Calculated properties

Cu2Sb2O2SSe (P4mm) by MS2 => calculated band gap 0.2 eV
CmCl3 (P63/m), (0001) surface, 4.1 Å film by HSE06 (remark: doubtful: it includes the strain energy of another functional's geometry) => surface energy 0.0 J/m²